B2GP-PLYP-D3(BJ)//ωB97X-D3(BJ) run on the gas-phase ion-pair formation e⁻ + C2H5Cl → C2H5⁺ + Cl⁻ + e⁻, parent molecule: chloroethane (remark: not checked against measurements) finished: thermochemical threshold energy at 0 K = 8.06 eV